crystal & space group & case & theory & remark & result \\
\hline
β-Ga$_2$O$_3$ & No. 12 & W incorporated on the Ga sublattice (WGa), charge +1, spin 1, on the Ga site with 6 O at a mean 2.00 Å, about C1 symmetry, nucleus: O with 2 Ga at 1.84 to 1.95 Å and 1 W at 2.04 Å, 2.04 Å from the atom with the most spin & DD-PBE0 on HSE06 geometries & - & Fermi contact hyperfine coupling a$_{iso}$ of ¹⁷O -1.74 MHz; anisotropic ¹⁷O hyperfine coupling constant b (A∥ = a + 2b) -3.82 MHz; eQV_zz/h at the ¹⁷O nucleus 4.89 MHz; Voronoi atomic spin population ρ 0.102 electrons \\
m-O$_2$Zr & - & defect pair of Ga incorporated on the Zr sublattice and F incorporated on the O sublattice (GaZr–FO), O site (3 × Zr, 2.05–2.16 Å), q = 0 & DFT-r2SCAN & such values missed their lab check & initial-state O 1s BE shift vs. pristine bulk (one atom, 5.2 Å from defect center) 0.15 eV; initial-state O 1s BE shift vs. pristine bulk (one atom, 5.3 Å from defect center) -0.14 eV \\